| Crystal | System | Functional | Remark | Adsorbate-induced shift in the spin moment of the FM slab [μB per molecule] |
|---|---|---|---|---|
| pristine (111) facet of Ni | ordered monolayer of the thiol C8H18S (R-SH → RS* + ½ H2, R = octyl), areal density 5.5 nm⁻², 2-molecule supercell | BEEF-vdW on rev-vdW-DF2 geometries | not checked against measurements; uncertain by about 0.2 μB | -0.3 |